First-principles data

| Crystal | Symmetry | Case | Method | Remark | Solute-vacancy binding energy (positive if they attract) [eV] |
|---|---|---|---|---|---|
| Mo₂C (dimolybdenum carbide) | Pbcn, No. 60 | Sb diffusing by the vacancy mechanism, substituting for Mo, with an Mo vacancy partner, cell setting a < c < b | r2SCAN | not checked against measurements; the host rearranges differently round the pair and the lone vacancy | 2.18 |
| W₂C (tungsten semicarbide) | P3̄1m, No. 162 | Sc diffusing by the vacancy mechanism, occupying the W lattice site, associated with a missing W atom | r2SCAN | not checked against measurements | 0.09 |
| ZrB₂ (zirconium diboride) | P6/mmm, No. 191 | vanadium diffusing by the vacancy mechanism, occupying the Zr lattice site, associated with a missing Zr atom | PBEsol on r2SCAN geometries | not checked against measurements; may not be converged with the cell's size | 0.40 |
| NiAl (nickel monoaluminide) | Pm3̄m, No. 221 | Bi diffusing by the vacancy mechanism, occupying the Al lattice site, associated with a missing Al atom | PBEsol on r2SCAN geometries | not checked against measurements; in the lowest pair an atom of Ni has filled the Al vacancy and left its own site empty | 0.94 |
| Ti₃SiC₂ (titanium silicocarbide) | P6₃/mmc, No. 194 | Li diffusing by the vacancy mechanism, occupying the Si lattice site, associated with a missing Si atom | RPBE on r2SCAN geometries | not checked against measurements | -0.02 |
| PtAl₂ (platinum dialuminide) | Fm3̄m, No. 225 | Sb diffusing by the vacancy mechanism, occupying the Al lattice site, associated with a missing Al atom | optB86b-vdW on r2SCAN geometries | not checked against measurements | 0.35 |
| ZrC (zirconium monocarbide) | Fm3̄m, No. 225 | Rh diffusing by the vacancy mechanism, occupying the Zr lattice site, associated with a missing Zr atom | optB86b-vdW on r2SCAN geometries | not checked against measurements | 2.21 |
| IrSi (iridium monosilicide) | Pnma, No. 62 | Cd diffusing by the vacancy mechanism, replacing silicon, paired with a silicon vacancy, b the shortest and c the longest axis | r2SCAN | not checked against measurements | 0.51 |
| V₂N (divanadium nitride) | P3̄1m, No. 162 | K diffusing by the vacancy mechanism, occupying the V lattice site, associated with a missing V atom | optB86b-vdW on r2SCAN geometries | not checked against measurements | 2.78 |
| TiSi | Pnma | In migration by the vacancy mechanism, on Si's site, paired with a vacancy of Si, axes b < c < a | r2SCAN | not checked against measurements | 0.30 |
| IrAl | Pm3̄m, No. 221 | Li diffusing by the vacancy mechanism, occupying the Ir lattice site, associated with a missing Ir atom | optB86b-vdW on r2SCAN geometries | not checked against measurements; may not be converged with the cell's size | -0.08 |
| MoN (molybdenum mononitride) | Pnma, No. 62 | Hf diffusing by the vacancy mechanism, on the Mo site, paired with a V_Mo, axes b < c < a | RPBE on r2SCAN geometries | not checked against measurements; the perfect host can distort, which makes this less sure; a structure wasn't relaxed in its final electronic state | 0.48 |
| HfN | Fm-3m | Sn migration by the vacancy mechanism, on N's site, paired with a vacancy of N | r2SCAN | not checked against measurements | 0.36 |
| RuTi | Pm3̄m, No. 221 | Ge diffusing by the vacancy mechanism, occupying the Ru lattice site, associated with a missing Ru atom | optB86b-vdW on r2SCAN geometries | not checked against measurements | 0.21 |
| CoSi2 | Fm-3m | Ni migration by the vacancy mechanism, starting from Ni on Si's site and a vacancy of Si, whose lowest pair has Ni moved to Co's site | RPBE on r2SCAN geometries | not checked against measurements; the host rearranges differently round the pair and the lone vacancy | 0.40 |
| TiAl3 | I4/mmm | Ru migration by the vacancy mechanism, starting from Ru on Al's site and a vacancy of Al, whose lowest pair has Ru moved to Ti's site | optB86b-vdW on r2SCAN geometries | not checked against measurements; the host rearranges differently round the pair and the lone vacancy | 0.83 |
| TiB₂ (titanium diboride) | P6/mmm, No. 191 | Ta diffusing by the vacancy mechanism, occupying the Ti lattice site, associated with a missing Ti atom | PBEsol on r2SCAN geometries | not checked against measurements; may not be converged with the cell's size | 0.29 |
| Nb4N3 | I4/mmm | Ca migration by the vacancy mechanism, on Nb's site, paired with a vacancy of Nb | r2SCAN | not checked against measurements | 0.07 |
| Ni₂Al₃ | P3̄m1, No. 164 | In diffusing by the vacancy mechanism, starting from In_Ni + V_Ni, lowest-energy pair with In moved to the Al site | r2SCAN | not checked against measurements; the host rearranges differently round the pair and the lone vacancy | 0.87 |
| Ni₂Si (dinickel silicide) | Pnma, No. 62 | Zn diffusing by the vacancy mechanism, replacing nickel, paired with a nickel vacancy, b the shortest and c the longest axis | r2SCAN | not checked against measurements | 0.16 |
| TaC | Fm-3m | Be migration by the vacancy mechanism, on Ta's site, paired with a vacancy of Ta | optB86b-vdW on r2SCAN geometries | not checked against measurements; the lowest pair isn't fully relaxed | -0.08 |
| TaB₂ (tantalum diboride) | P6/mmm, No. 191 | Li diffusing by the vacancy mechanism, occupying the Ta lattice site, associated with a missing Ta atom | r2SCAN | not checked against measurements; the ideal crystal is unstable in this method | 0.00 |
| TaSi₂ (tantalum disilicide) | P6₂22, No. 180 | La diffusing by the vacancy mechanism, occupying the Si lattice site, associated with a missing Si atom | r2SCAN | not checked against measurements | 3.07 |
| Al₃Sc (scandium trialuminide) | Pm3̄m, No. 221 | Bi diffusing by the vacancy mechanism, occupying the Al lattice site, associated with a missing Al atom | RPBE on r2SCAN geometries | not checked against measurements | 0.56 |